Simulation summary

* elemental silicon (Si), substitutional Ni, charge -2, spin 1, about C3v symmetry, nucleus: Si with 4 Si at 2.34 to 2.36 Å, 3.95 Å from the atom with the most spin, mean of 3 alike: DD-PBE0 on HSE06 geometries net spin within the atom's Voronoi cell 0.005 electrons
* 4H-carborundum, O atom occupying a C lattice site adjacent to a N atom occupying a C lattice site, 4H polytype, charge 0, spin 1/2, on the hexagonal site of C and the quasi-cubic site of C, about Cs symmetry, nucleus: Si with 2 C at 1.87 Å and 1 Si at 2.47 Å, with the most spin: DFT-HSE06 (remark: this charge is never the stable one) net spin within the atom's Voronoi cell 0.475 electrons, PAW-sphere s spin population of the atom 0.076 electrons, N<sub>p</sub>↑ − N<sub>p</sub>↓ in the atom's PAW sphere 0.182 electrons, atomic d spin population ρ<sub>d</sub> (PAW sphere) -0.001 electrons
* α-quartz silicon(IV) oxide, Nb atom occupying a Si lattice site, charge 0, spin 1/2, about C2 symmetry, nucleus: Si with 4 O at 1.61 Å, 3.22 Å from the atom with the most spin, mean of 2 alike: PBEsol on HSE06 geometries net spin within the atom's Voronoi cell 0.002 electrons
* monoclinic hafnium(IV) oxide, Mo interstitial, charge -3, spin 1/2, about C1 symmetry, nucleus: Hf with 7 O at 2.04 to 2.25 Å, 4.4 Å from the atom with the most spin: PBEsol on HSE06 geometries (remark: this charge is never the stable one) net spin within the atom's Voronoi cell 0.011 electrons
* beta-trisilicon tetranitride, H interstitial adjacent to a Ti atom occupying a Si lattice site, charge 0, spin 1/2, about Cs symmetry, nucleus: Si with 4 N at 1.67 to 1.74 Å, 3.2 Å from the atom with the most spin: PBEsol on HSE06 geometries net spin within the atom's Voronoi cell 0.008 electrons